Computed values

orthorhombic La$_2$Bi$_2$Ti$_3$O$_{12}$ (space group Aea2, No. 41); r²SCANh; calculated energy gap: 3.4 eV
Ag4SeO4 (space group I-4); HSEsol; calculated energy gap: 0.5 eV
tetragonal Cs$_8$Po (space group I4/m, No. 87); r2SCAN; calculated energy gap: 0.0 eV
rhombohedral GaAlSe$_3$ (space group R3m, No. 160); DD-r²SCANH with spin-orbit coupling; calculated energy gap: 2.5 eV